Simulation summary

Formula, Symmetry, Method, Remark, Result
orthorhombic LaNiGa2 (131), Cmmm, RPBE, "on (131), nearest to Ga", barrier to splitting gaseous N2 in RPBE 0.67 eV; barrier to splitting adsorbed N2 in RPBE 1.03 eV; transition-state energy for splitting N2 in RPBE 0.67 eV
tetragonal LaAl2Ge2, I4/mmm, PBE, -, magnetic moment 0.00 μB per atom